Simulation summary

HSE06 gives Ba on Hf's site next to Ba on Hf's site in monoclinic HfO2 (space group P21/c) (charge -1, spin 1/2, about C1 symmetry, nucleus: Hf with 7 O at 2.07 to 2.32 Å, 3.79 Å from the atom with the most spin) (remark: this charge is never the stable one; the isotropic part lacks core polarization) an A$_{iso}$(¹⁷⁷Hf) of 11.3 MHz and an axial part (A∥ − A$_{iso}$)/2 of the ¹⁷⁷Hf hyperfine tensor of 3.97 MHz.